First-principles data

The reaction Al-O + H2 → Al-H + H-O of one molecule with one Al-O bond in vitreous HfAl₂O₅ (at one 1.66 Å bond picked for a low transition state, with the attacked Al bonded to 4 O, and the leaving O to 2 Al at an angle of 139° to the bond) was studied in r2SCAN on r2SCAN+rVV10 geometries (remark: the same calculation in r2SCAN+rVV10 missed its lab check on reaction energies; a learned potential made the glass; other bonds change too; the search is unsure in glasses with a metal; the attacked bond doesn't fully break), where its energy change on reaction, starting from the free gas and the gas-free glass (negative when favoured) equals 1.14 eV.
the dissociation of adsorbed HfHNCl into adsorbed HfHCl and N on Hf/N-terminated HfN(100) was studied in RPBE//rev-vdW-DF2 (remark: this method puts whole depositions too far uphill), where its Δ_rE for separately adsorbed species equals 2.55 eV.